Na₃Y₃PaSe₈ in R3̄m was studied in hybrid DFT (HSE06), where its calculated E_g^dir equals 1.94 eV.

Within DFT (r2SCAN), the 119Sn Mössbauer spectrum of Cu3Sn in R-3m is found to have an average isomer shift relative to CaSnO₃ or SnO₂ of 2.20 mm/s.

AgCrHfS₄ in Imma was studied in DFT (r2SCAN), where its convex hull distance ΔE_hull equals 3 meV/atom, its cohesive energy E_c equals 4.70 eV/atom, its D_calc equals 5.43 g cm⁻³ and its energy of formation including the spin-orbit interaction equals -1.193 eV/atom.

Within r²SCAN+rVV10, SrCaMgAs₂ in Cmc2₁ is found to have a hole effective mass along the c axis of 0.20 m_e, an effective hole mass parallel to b of 0.99 m_e and a m*_h,a of 1.3 m_e.